vdW-DF2 gives the point defect Cu_In in corundum-type In2S3 (1 in every 12 substituted) a calculated energy gap between occupied and unoccupied states of 0.103 eV. PBEsol gives the point defect Si_P (next to 4 Ga) in Ga4Al2N3P3 [P2, no. 3] (1 in every 6 substituted) a calculated energy gap between occupied and unoccupied states of 0.000 eV. SG4 predicts that InAl3AsSb3 [Pm, no. 6] has a calculated energy gap between occupied and unoccupied states of 0.175 eV. GFN1-xTB (tight binding) gives Ge5Si2 [Imma, no. 74] a calculated energy gap between occupied and unoccupied states of 0.198 eV. HSEsol gives the neutral point defect As_Ga (next to 2 As and 2 Sb) in Ga2Al6As5Sb3 [Cm, no. 8] (32-atom simulation cell) a calculated energy gap between occupied and unoccupied states of 0.208 eV, a total magnetic moment per cell of 0.001 μB and a maximum atom-resolved spin moment of 0.000 μB. HSE06 predicts that a neutral Bi vacancy in ScBiO3 [R-3] (30-atom cell) has a calculated energy gap between occupied and unoccupied states of 0.000 eV. r2SCAN gives Cd2Hg2SSe3 [Pm, no. 6] a calculated energy gap between occupied and unoccupied states of 0.183 eV. r2SCAN+SOC gives HgZn2SeTe2 [Cm, no. 8] a calculated energy gap between occupied and unoccupied states of 0.098 eV. r2SCAN predicts that the point defect Sn_Tl in PdTl2F6 [Fm-3m, no. 225] (1 in every 8 substituted) has a calculated energy gap between occupied and unoccupied states of 1.064 eV. HISS predicts that the neutral point defect F_i in Mo4SSe2Te5 [P3m1, no. 156] (36-atom simulation cell) (remark: doubtful: the run may have ended in a false, metastable or unconverged electronic or spin state) has a calculated energy gap between occupied and unoccupied states of 0.000 eV, a total magnetic moment per cell of 0.500 μB and a maximum atom-resolved spin moment of 1.002 μB. HSE06 gives In2NAs [P1, no. 1] a calculated energy gap between occupied and unoccupied states of 0.000 eV. SG4 gives the point defect In_Hg (site 3 of 4) in Hg4Zn3Se2Te5 [Cm, no. 8] (1 in every 12 substituted) a calculated energy gap between occupied and unoccupied states of 0.000 eV.